| compound | symmetry | case | functional | remark | formation enthalpy [eV per atom] | measured |
|---|---|---|---|---|---|---|
| CrMnO3 | R3 | - | PBE | - | -1.8 | - |
| VNb2CN2 | P3m1 | - | AM05 | doubtful: it includes the strain energy of another functional's geometry | -1.0 | - |
| Re3Si | Pm-3n | - | PBEsol | - | 0.2 | Re3Si (phase not stated): formation enthalpy -12.6 kcal/mol (298 K) |
| MnSb4 | C2/m | - | PET-OMat-S (machine-learned potential) | - | 0.1 | - |
| Mg3STe2 | P3m1 | - | PET-OMAD-S+D3(BJ) (machine-learned potential) | - | -1.0 | - |
| Ba2ZrTiO6 | P4/mmm | started as P4mm | PBEsol | - | -3.3 | - |
| spinel manganese ferrite | - | - | PBE+U | - | -1.8 | formation enthalpy -1228.8 kJ/mol (cubic, 298 K) |
| NbTaSi | Ima2 | - | MACE-MPA-0 (machine-learned potential) | - | -0.6 | - |
| Ca2BiTaO6 | P4/mmm | - | r²SCAN | - | -2.4 | - |
| Li2H2NCl | Pm | - | vdW-DF | doubtful: it includes the strain energy of another functional's geometry | -0.8 | - |
| NaAgCr2F8 | Immm | - | r²SCAN+rVV10 | doubtful: it includes the strain energy of another functional's geometry | -2.7 | - |
| Sc2In2GaN5 | Imm2 | - | LDA | - | -1.0 | - |